Calculated properties

Task: estimate the HSE06 result for Sc on W's site in free-standing monolayer 2H-WS2 (remark: the spin is unsure; may be a broken-symmetry spin state; such sites, shapes and spins missed their lab check).
Answer: N_↑ − N_↓ (q = +1) 0.0 μB

Task: estimate the r²SCAN+rVV10 result for graphene (free-standing) with a six-atom, single-ring hole whose 6 rim atoms each bear one H, plus one N atom (at the saddle point for passage through the sheet) (remark: bonds of the sheet break open).
Answer: total magnetic moment 1 μB

Q: What does HSE06 give for an O vacancy with added H near the interface of Al2O3 on Ga-terminated GaAs(001) (0.1 Å into the amorphous Al2O3 from interface 1, the upper cation-terminated (001) face of GaAs against Al2O3) (remark: one site in one model)?
A: The net spin moment, q = 0 is 1 μB, the nearest-neighbor distance of the H atom, to Al, charge state 0 is 1.591 Å, the net atomic charge on the H atom from IAO population analysis, charge state 0 is -0.21 e and the peak single-atom spin from Hirshfeld population analysis, on Ga, in the 0 charge state is 0.38 μB.

Q: What does HSE06 give for an N vacancy near the Si3N4/GaN interface, polar faces of GaN (3.7 Å inside the a-Si3N4 layer, measured from interface 2 with the N-face (000-1) of GaN, site bonded to 3 Si atoms) (remark: one site in one model)?
A: The net spin moment, q = -1 is 0.00 μB and the minimum Si–Si distance across the vacancy (q = -1) is 2.25 Å.

Q: What does HSE06 give for a Si dangling bond (backed by three C) with added SH near the interface of Al2O3 on 4H-SiC(0001) (0.9 Å into the 4H-SiC from interface 1, the Si face, (0001), of 4H-SiC against Al2O3) (remark: one site in one model; the passivant also bonds to other atoms; the passivant doesn't stay bonded at the defect; the defect moves or rebonds away from this site; its depth differs with its charge)?
A: The net spin moment, q = +1 is 1 μB and the peak single-atom spin from Hirshfeld population analysis, on S, in the +1 charge state is 0.54 μB.

Task: estimate the HSE06+D3(BJ) result for H_i near the a-SiO2/1L-MoS2 interface (0.4 Å into monolayer MoS2 from interface 2, bonded to 1 O in charge state +1 and to 1 S in charge state -1) (remark: one site in one model).
Answer: net spin moment, q = -1 0.00 μB, nearest-neighbor distance of the H atom, to S, charge state -1 1.393 Å and net atomic charge on the H atom from IAO population analysis, charge state -1 0.02 e

Task: estimate the HSE06 result for an O vacancy with added SH near the interface of amorphous HfO2 on amorphous In2O3 (0.6 Å into the amorphous In2O3 from interface 1) (remark: one site in one model; the passivant doesn't stay bonded at the defect; its depth differs with its charge).
Answer: net spin moment, q = +4 1 μB and peak single-atom spin from Hirshfeld population analysis, on S, in the +4 charge state 0.46 μB

Q: What does HSE06 give for C_Si + H near the 4H-SiC/SiO2 interface (polar faces) (4H-SiC(000-1) C-face/SiO2, interface no. 2, 3.8 Å on the semiconductor side) (remark: one site in one model; the passivant doesn't stay bonded at the defect)?
A: The net spin moment, q = +1 is 0.00 μB.

Q: What does HSE06 give for interstitial O atom in the vicinity of the a-HfO2/a-InGaZn4O7 interface (in a-HfO2, 1.6 Å from interface 2, bonded to 1 O when q = +2 and to 1 Hf + 1 In + 2 Zn when q = -2) (remark: one site in one model; the defect moves or rebonds away from this site; its depth differs with its charge)?
A: The net spin moment, q = -2 is 0.00 μB, the nearest-neighbor distance of the O atom, to Hf, charge state -2 is 1.991 Å and the net atomic charge on the O atom from IAO population analysis, charge state -2 is -1.00 e.

Task: estimate the HSE06 result for B on Si's site with added H near the interface of SiO2 on Si0.75Ge0.25(001) strained to Si (at a depth of 3.5 Å in the Si0.75Ge0.25 from interface 1) (remark: one site in one model).
Answer: net spin moment, q = 0 0.00 μB

Task: estimate the HSE06 result for interstitial oxygen near the interfaces of a ZrO2/SiO2 bilayer dielectric on Si(001) (1.5 Å into the amorphous SiO2 from interface 3, the second interface of SiO2 with ZrO2, bonded to 1 O + 1 Si at charge 0, bonded to 2 Si at charge -2) (remark: one site in one model).
Answer: net spin moment, q = 0 0.00 μB, shortest bond distance from the O atom, to a neighboring O, charge state 0 1.446 Å and net atomic charge on the O atom from IAO population analysis, charge state 0 -0.46 e

Task: estimate the HSE06 result for V_O with added H near the a-SiO2/a-InGaZnO4 interface (3.1 Å into the a-InGaZnO4 from interface 2) (remark: one site in one model; the passivant doesn't stay bonded at the defect; its depth differs with its charge).
Answer: net spin moment, q = +3 0.00 μB, nearest-neighbor distance of the H atom, to O, charge state +3 0.997 Å and net atomic charge on the H atom from IAO population analysis, charge state +3 0.38 e

Q: What does HSE06 give for V_O with added F near the a-La2O3/a-SiO2 interface (0.3 Å into the a-SiO2 from interface 1) (remark: one site in one model; its depth differs with its charge)?
A: The net spin moment, q = -1 is 0.00 μB, the nearest-neighbor distance of the F atom, to La, charge state -1 is 2.392 Å and the net atomic charge on the F atom from IAO population analysis, charge state -1 is -0.47 e.

Task: estimate the HSE06 result for V_O with added N near the a-HfO2/a-Al2O3 interface (0.1 Å into the a-Al2O3 from interface 1) (remark: one site in one model).
Answer: net spin moment, q = 0 1 μB, nearest-neighbor distance of the N atom, to Al, charge state 0 1.873 Å, net atomic charge on the N atom from IAO population analysis, charge state 0 -0.73 e and peak single-atom spin from Hirshfeld population analysis, on N, in the 0 charge state 0.72 μB

Task: estimate the HSE06 result for an O vacancy near the interface of HfO2 on Ga-terminated GaAs(001) (0.4 Å into the amorphous HfO2 from interface 2, the lower cation-terminated (001) face of GaAs against HfO2, at a site bonded to 2 Ga + 1 Hf) (remark: one site in one model).
Answer: net spin moment, q = -1 1 μB, minimum Ga–Ga distance across the vacancy (q = -1) 2.75 Å and peak single-atom spin from Hirshfeld population analysis, on Ga, in the -1 charge state 0.21 μB

Q: What does HSE06 give for an O monovacancy next to 2 La substituted for 2 Hf near the interface of amorphous SiO2 capped with amorphous HfO2 (2.7 Å into the a-HfO2 from interface 1) (remark: one site in one model)?
A: The net spin moment, q = -1 is 1 μB and the peak single-atom spin from Hirshfeld population analysis, on Hf, in the -1 charge state is 0.28 μB.

Task: estimate the HSE06-D3(BJ) on r²SCAN+rVV10 geometries result for single N atom on free-standing 1H-WS2 (monolayer), two S vacancies, one per face, at the shortest possible distance (at the saddle point for passage through the sheet) (remark: bonds of the sheet break open).
Answer: total magnetic moment 1 μB and calculated band gap at Γ for a periodic sheet of 79 atoms 0.81 eV

Task: estimate the HSE06 result for an O vacancy with added F near the interface of SiO2 on the polar faces of GaN (1.4 Å into the amorphous SiO2 from interface 2, the N face, (000-1), of GaN against SiO2) (remark: one site in one model).
Answer: net spin moment, q = 0 1 μB, nearest-neighbor distance of the F atom, to Si, charge state 0 1.611 Å, net atomic charge on the F atom from IAO population analysis, charge state 0 -0.51 e and peak single-atom spin from Hirshfeld population analysis, on Ga, in the 0 charge state 0.59 μB

Q: What does HSE06 give for an Al vacancy near the SiO2/Al0.25Ga0.75N interface, polar faces of Al0.25Ga0.75N (1.4 Å into the Al0.25Ga0.75N from interface 2 (N-face (000-1) Al0.25Ga0.75N against SiO2), site bonded to 4 N) (remark: one site in one model)?
A: The net spin moment, q = -1 is 2 μB, the minimum N–N distance across the vacancy (q = -1) is 3.51 Å and the peak single-atom spin from Hirshfeld population analysis, on N, in the -1 charge state is 0.77 μB.

Q: What does HSE06 give for an As vacancy near the interface of pseudomorphic In0.5Al0.5As on In0.5Ga0.5As(001) (2.2 Å into the In0.5Al0.5As from interface 1, at a site bonded to 2 Al + 2 In) (remark: one site in one model)?
A: The net spin moment, q = -1 is 0.00 μB and the min. Al-In distance across vacancy (charge state -1) is 2.94 Å.

Task: estimate the HSE06 result for (V_O + H) near the interface of GaN(0001) with overlying Al2O3 (2.7 Å into amorphous Al2O3 from interface 1 (Ga face, (0001), of GaN)) (remark: one site in one model).
Answer: net spin moment, q = +1 0.00 μB, nearest-neighbor distance of the H atom, to Al, charge state +1 1.654 Å and net atomic charge on the H atom from IAO population analysis, charge state +1 -0.25 e

Q: What does HSE06 give for a vacant oxygen site near the boundary between (11-20)-oriented ZnO and its amorphous Al2O3 overlayer (d = 0.8 Å from interface 2 into a-Al2O3, first shell 2 Al / 1 Zn) (remark: one site in one model)?
A: The net spin moment, q = +1 is 1 μB, the min. Al-Zn distance across vacancy (charge state +1) is 3.55 Å and the peak single-atom spin from Hirshfeld population analysis, on Al, in the +1 charge state is 0.43 μB.

Task: estimate the HSE06 result for N on Si's site with added H near the interface of nitrided SiO2 on Si(001) (7.6 Å deep in Si, measured from interface 1) (remark: one site in one model).
Answer: net spin moment, q = +1 1 μB and peak single-atom spin from Hirshfeld population analysis, on Si, in the +1 charge state 0.42 μB

Task: estimate the HSE06 result for Zr_Se in free-standing monolayer 2H-WSe2 (remark: such sites, shapes and spins missed their lab check).
Answer: N_↑ − N_↓ (q = +1) 1 μB, nearest-neighbour Zr–W distance in charge state +1 2.69 Å, atomic charge of Zr by Bader partitioning, total charge +1 1.34 e, N_↑ − N_↓ (q = 0) 0.0 μB, nearest-neighbour Zr–W distance in charge state 0 2.73 Å and atomic charge of Zr by Bader partitioning, total charge 0 1.27 e